Computed values

When trigonal Hf1 P1 Sb1 Zr1 (space group P-3m1, #164) is calculated with r2SCAN, the states at the Fermi level per eV per atom of its element (Hf 5d) is 0.42, the states at the Fermi level per eV per atom of its element (Zr 4d) is 0.39, the states at the Fermi level per eV per atom of its element (Sb 5s) is 0.006, the states at the Fermi level per eV per atom of its element (Sb 5p) is 0.037 and the states at the Fermi level per eV per atom of its element (P 3p) is 0.021.
We ran r2SCAN on PdPt5Zn6 (space group P2/m) and found that its plasma frequency is 6.85 eV, its rms Fermi velocity is 11.6 ×10⁵ m/s, its resistivity times mean free path is 12.6 ×10⁻¹⁶ Ω m², its lowest plasma frequency is 5.96 eV, its highest plasma frequency is 8.24 eV and its resistivity times mean free path along best axis is 8.77 ×10⁻¹⁶ Ω m².
When trigonal Cs3 F9 Mg1 Pb2 (space group P-3m1, #164) is calculated with r2SCAN, the hole mass (in the ab plane) is 3.8 m_e and the hole mass (along c) is 1.2 m_e.
We ran r2SCAN on hexagonal Hf1 Ni1 Sb1 (space group P-6m2, #187) and found that its permittivity at 633 nm (ε1) is 8.6 and its permittivity at 633 nm (ε2) is 15.
We ran r²SCAN+U on orthorhombic Cs3 Mn1 O4 (space group Imm2, #44) and found that its site moments (Mn) is 1.56 μB.
We ran r²SCAN+rVV10 on rhombohedral Cl12 La7 Tc1 (space group R-3, #148) and found that its electron mass (in the ab plane) is 9.2 m_e and its electron mass (along c) is 0.30 m_e.
When HfRuPtAl (space group I-4m2) is calculated with r2SCAN, the absorption of a small sphere in water (400 to 700 nm) is 13 μm²/μm³ and the absorption of a small sphere in water (700 to 1350 nm) is 3.1 μm²/μm³.
In the lab, KH2PO4 (I-42d) shows an optical gap of 7.0 eV (approximate one-photon absorption edge) and a band gap of 7.0 eV (298 K). When triclinic potassium dihydrogen phosphate (KH2PO4) (space group P-1, #2) is calculated with HSE06, the computed least direct gap is 7.12 eV and the computed band gap with spin-orbit coupling is 7.12 eV.